Calculated properties

otherwise hydrogen-covered silicon (001)-(2×1) surface, reaction SiH2Cl2(g) → SiH2Cl* + Cl* (dissociative adsorption) at the two atoms of one dimer (bare Si and bare Si), 2.36 nm² simulation cell; transition-state theory on HSE06-D3(BJ)//r²SCAN+rVV10 with a CCSD(T) cluster correction (remark: r2SCAN+rVV10 missed its lab check on barriers); log10 r (r in s⁻¹ per free site), from the gas phase at 1 Torr and 400 °C: 2.6; log10 r (r in s⁻¹ per free site), from the gas phase at 1 Torr and 600 °C: 2.4; log10 r (r in s⁻¹ per free site), from the gas phase at 1 Torr and 800 °C: 2.3; log10 r (r in s⁻¹ per free site), from the gas phase at 1 Torr and 1000 °C: 2.2; log10 of the surface reaction rate constant in s⁻¹, starting from the adsorbed state, at 400 °C: 10.9; log10 of the surface reaction rate constant in s⁻¹, starting from the adsorbed state, at 600 °C: 11.1
H-passivated Si(001)-2×1, except at the reaction site, with a single Ge atom in the closest non-bonded top-layer site of the same type, reaction Si2H6(g) → SiH3* + SiH3* (dissociative adsorption) at the two atoms of one dimer (bare Si and bare Si), 2.36 nm² simulation cell; transition-state theory on HSE06-D3(BJ)//r²SCAN+rVV10 (remark: r2SCAN+rVV10 missed its lab check on barriers); log10 r (r in s⁻¹ per free site), from the gas phase at 1 Torr and 400 °C: 3.0; log10 r (r in s⁻¹ per free site), from the gas phase at 1 Torr and 600 °C: 2.8; log10 r (r in s⁻¹ per free site), from the gas phase at 1 Torr and 800 °C: 2.6; log10 r (r in s⁻¹ per free site), from the gas phase at 1 Torr and 1000 °C: 2.6; log10 of the surface reaction rate constant in s⁻¹, starting from the adsorbed state, at 400 °C: 9.5; log10 of the surface reaction rate constant in s⁻¹, starting from the adsorbed state, at 600 °C: 10.0
SiO2(101) surface in the α-cristobalite phase with a silanol number of 4.9 OH/nm² (single silanols), etch step (*O)3SiF + PF5(g) → (*O)2SiF2 + *OPF4 (PF5 breaking the Si-O back bond), lateral cell size: 1.63 nm²; transition-state theory on HSE06-D3(BJ)//r²SCAN+rVV10 with a ωB97M-V cluster correction (remark: r2SCAN+rVV10 missed its lab check on barriers); log₁₀ of the barrier-crossing rate (s⁻¹ per free site) from the gas phase at 25 °C and 1 Torr: -15.3; log₁₀ of the barrier-crossing rate (s⁻¹ per free site) from the gas phase at 250 °C and 1 Torr: -8.8; log₁₀ of the barrier-crossing rate (s⁻¹ per free site) from the gas phase at 600 °C and 1 Torr: -5.2; log10 k (k in s⁻¹, reaction from the adsorbed state, 25 °C): -8.8; log10 k (k in s⁻¹, reaction from the adsorbed state, 250 °C): -0.7; log10 k (k in s⁻¹, reaction from the adsorbed state, 600 °C): 3.7
β-Si3N4 (0001) surface with NH2 and NH densities of 6.0 and 6.0 nm⁻², respectively, reaction N-H* + Si2H6 → N-SiH3* + SiH4 (first ligand exchange), 1.50 nm² simulation cell; transition-state theory on ωB97M-V//r²SCAN+rVV10 (remark: r2SCAN+rVV10 missed its lab check on barriers); log10 r (r in s⁻¹ per free site), from the gas phase at 1 Torr and 100 °C: -12.0; log10 r (r in s⁻¹ per free site), from the gas phase at 1 Torr and 200 °C: -9.1; log10 r (r in s⁻¹ per free site), from the gas phase at 1 Torr and 300 °C: -7.2; log10 r (r in s⁻¹ per free site), from the gas phase at 1 Torr and 400 °C: -5.8; log10 of the surface reaction rate constant in s⁻¹, starting from the adsorbed state, at 100 °C: -5.9; log10 of the surface reaction rate constant in s⁻¹, starting from the adsorbed state, at 200 °C: -2.1